Simulation summary

| Formula | Space group | System | Method | Result |
|---|---|---|---|---|
| Au4In7Sb | Amm2 | +3% uniaxial strain along [010] | DFT-r2SCAN | density of states within about 0.4 eV of the Fermi level 0.321 states/eV per atom; energy relative to the unstrained cell 4.006 meV/atom; uniaxial stress, positive in tension 1.670 GPa |
| TiNb3Ru8Al4 | R-3m | biaxial ε_∥ = +2.4%, (0001) plane | DFT-PBEsol | density of states within about 0.4 eV of the Fermi level 0.275 states/eV per atom; energy relative to the unstrained cell 20.09 meV/atom; mean in-plane stress, positive in tension 9.514 GPa |
| Cu2MnSnSe4 | Amm2 | - | DFT-PBEsol | density of states within about 0.4 eV of the Fermi level 0.306 states/eV per atom; spin polarisation near the Fermi level 27.90 %; largest spin moment on one atom 4.480 μB; energy relative to the I-42m order 22.08 meV/atom |
| MgCdNiO3 | Cmc21 | on the lattice of MgCdZnO3 | DFT-PBEsol | density of states within about 0.4 eV of the Fermi level 0.335 states/eV per atom; spin polarisation near the Fermi level -89.74 %; largest spin moment on one atom 1.526 μB |